ordered Al<sub>0.75</sub>Ga<sub>0.25</sub>N (Pm-3m, no. 221), point defect Ga<sub>Al</sub><sup>0</sup>, supercell size: 32 atoms, reference: pure elements by PBE+D3(BJ) (remark: doubtful: it includes the strain energy of another functional's geometry) -> defect formation energy 2.65 eV
ordered CoGa<sub>0.5</sub>Al<sub>0.5</sub> (P4/mmm, no. 123), (110) surface, d<sub>slab</sub> = 4.1 Å by LDA -> work function 4.88 eV
fergusonite yttrium tantalate (C2/c, no. 15), (010) surface, d<sub>slab</sub> = 11.1 Å by BLYP (remark: doubtful: it includes the strain energy of another functional's geometry) -> surface energy 1.09 J/m²
Pt2Pd4GeSi2 (Amm2), (110) surface, 5.2 Å film by PBE -> work function 4.68 eV
CoMgF<sub>4</sub> (Cmmm, no. 65) by PBEsol (remark: without LO-TO splitting) -> top optical phonon 508 cm⁻¹
Sn2Ge2TeSe3 (Cm) by PBE -> energy of formation -0.28 eV per atom
Ti<sub>2</sub>SiO<sub>6</sub> (C2, no. 5) by rigid-ion Morse (force field) -> energy of mixing from SiO2 and TiO2 in the P3221 structure 15.91 meV/atom
orthorhombic Al2InGaN2As2 (Cmm2) by MACE-MPA-0 (machine-learned potential) (remark: doubtful: it relaxed to a cell whose proportions differ from the given one's by over 8%) -> bulk modulus 89 GPa